{"compound": "one H atom captured in an O vacancy in a-InGaZnO_x (In:Ga:Zn = 1:4:1)", "method": "HISS", "remark": "a learned potential made the glass; not checked against measurements; leaves out levels buried in the valence band; some of its traps are shallow in r2SCAN, and may ionise in a larger cell", "std. dev. over sites of the occupied defect KS level, charge -1 [eV]": 0.59}
{"compound": "H_i defect in amorphous In-Ga-Zn oxide, cation ratio In:Ga:Zn = 1:1:4", "method": "HISS", "remark": "a learned potential made the glass; not checked against measurements; leaves out levels buried in the valence band; some of its traps are shallow in r2SCAN, and may ionise in a larger cell", "standard deviation over sites of the filled Kohn-Sham defect level (charge -1, as a hydroxyl beside two trapped electrons) [eV]": 0.61}
{"compound": "one H atom captured in an O vacancy in a-InGaZnO_x (In:Ga:Zn = 2:1:1)", "method": "HSE06 (relaxed in HSE06)", "remark": "a learned potential made the glass; not checked against measurements; leaves out levels buried in the valence band; some of its traps are shallow in r2SCAN, and may ionise in a larger cell", "std. dev. over sites of the occupied defect KS level, charge -1 [eV]": 0.30}
{"compound": "H interstitial in low-density amorphous InGaZnO₄ (4.75 g/cm³)", "method": "HSE06 (relaxed in HSE06)", "remark": "a learned potential made the glass; not checked against measurements; leaves out levels buried in the valence band; some of its traps are shallow in r2SCAN, and may ionise in a larger cell", "standard deviation over sites of the filled Kohn-Sham defect level (charge -1, as a hydroxyl beside two trapped electrons) [eV]": 0.37}
{"compound": "vacant O site in amorphous In–Zn oxide (In:Zn = 1:5)", "method": "HISS", "remark": "a learned potential made the glass; leaves out levels buried in the valence band; some of its traps are shallow in r2SCAN, and may ionise in a larger cell", "std. dev. over sites of the occupied defect KS level, charge 0 [eV]": 0.48}
{"compound": "hydrogen interstitial defect in a-In-Zn-O, In/Zn = 5/1", "method": "HSE06 hybrid DFT", "remark": "a learned potential made the glass; not checked against measurements; leaves out levels buried in the valence band; some of its traps are shallow in r2SCAN, and may ionise in a larger cell", "standard deviation over sites of the filled Kohn-Sham defect level (charge -1, as a hydroxyl beside two trapped electrons) [eV]": 0.29}
{"compound": "hydrogen interstitial defect in a-In-Ga-O, In/Ga = 1/5", "method": "r2SCAN meta-GGA", "remark": "a learned potential made the glass; not checked against measurements; leaves out levels buried in the valence band; some of its traps are shallow in r2SCAN, and may ionise in a larger cell", "standard deviation over sites of the filled Kohn-Sham defect level (charge -1, as a hydroxyl beside two trapped electrons) [eV]": 0.29}
{"compound": "substitutional H on an O site in amorphous gallium zinc oxide (Ga/Zn = 1/1)", "method": "HISS", "remark": "a learned potential made the glass; not checked against measurements; leaves out levels buried in the valence band; some of its traps are shallow in r2SCAN, and may ionise in a larger cell", "std. dev. over sites of the occupied defect KS level, charge -1 [eV]": 0.59}
{"compound": "interstitial H in amorphous In-Zn oxide (In:Zn = 2:1)", "method": "HSE06 hybrid DFT", "remark": "a learned potential made the glass; not checked against measurements; leaves out levels buried in the valence band; some of its traps are shallow in r2SCAN, and may ionise in a larger cell", "standard deviation over sites of the filled Kohn-Sham defect level (charge -1, as a hydroxyl beside two trapped electrons) [eV]": 0.41}
{"compound": "vacant O site in amorphous Ga–Zn oxide (Ga:Zn = 1:5)", "method": "HSE06 hybrid DFT", "remark": "a learned potential made the glass; probably too shallow; leaves out levels buried in the valence band", "std. dev. over sites of the occupied defect KS level, charge 0 [eV]": 0.37}
{"compound": "substitutional H on an O site in amorphous gallium zinc oxide (Ga/Zn = 2/1)", "method": "HSE06 hybrid DFT", "remark": "a learned potential made the glass; not checked against measurements; leaves out levels buried in the valence band; some of its traps are shallow in r2SCAN, and may ionise in a larger cell", "std. dev. over sites of the occupied defect KS level, charge -1 [eV]": 0.37}